Calculated properties

We ran HSE06@PBE on an O6TeY2(10-11) slab in R-3 (4.9 Å thick film) and found that its theoretical smallest direct gap is 4.841 eV.

When an AgCo(110) slab in P4/nmm (3.9 Å thick film) is calculated with EAM (force field), the surface energy is 1.37 J/m2.

We ran DFT (LDA) on a rutile germanium dioxide(101) slab in P42/mnm (4.8 Å thick film) (remark: doubtful: it includes the strain energy of another functional's geometry) and found that its surface energy is 1.30 J/m2.

When a MnP-type zirconium monotelluride(100) slab (11.1 Å thick film) is calculated with DFT (PBE), the surface energy is 1.26 J/m2.

We ran LDA+SOC on In4Ga4As4Bi3Sb in R3m (remark: doubtful: it includes the strain energy of another functional's geometry) and found that its formation energy is -0.08 eV/atom.

We ran PET-OMAD-S (machine-learned potential) on the (11-20) surface of InAlN2 in P3m1 (6.6 Å film) and found that its surface energy is 1.49 J/m2.

When a CoSi3Th(100) slab in I4mm (12.4 Å thick film) is calculated with SevenNet-l3i5 (machine-learned potential), the surface energy is 1.15 J/m2.

We ran PET-OMat-S (machine-learned potential) on CoNiSi2 in Pmc21 and found that its volume is 11.9 Å³/atom.

When AlCo2Fe in P4/mmm is calculated with DFT (PBE), the lattice constant a is 2.869 Å, the lattice constant c is 5.692 Å, the density is 7.115 g/cm³, the mean distance to the nearest neighbour is 2.465 Å and the shortest distance between two atoms is 2.451 Å.

When Al substituting for Be in BeLa3PS4 in P-43m (1 in 4) is calculated with PET-OMat-S (machine-learned potential), the substitution energy is 0.26 eV.

When Ge2HfSi2Ti in C2 is calculated with DFT (PBE), the volume is 16.2 Å³/atom.

When a C2SiTi(11-20) slab in P3m1 (8.1 Å thick film) is calculated with DFT (PBE), the ionization potential is 4.32 eV.

When Si6CSn3Ge2 in Cm is calculated with DFT (PBE), the formation energy is 0.30 eV/atom.

When a (11-20)-oriented surface of cesium hexafluoroniobate (CsNbF6) in R-3 (4.0 Å thick film) is calculated with PET-MAD-S 1.6 (machine-learned potential), the surface energy is 0.15 J/m2.

We ran DFT (PBEsol) on GeSi14Sn in R3 and found that its formation energy is 0.14 eV/atom.

We ran rVV10 on a two-dimensional crystal of yttrium monobromide (YBr) in P-3m1 (2-layer slab) and found that its cleavage energy is 0.30 J/m2.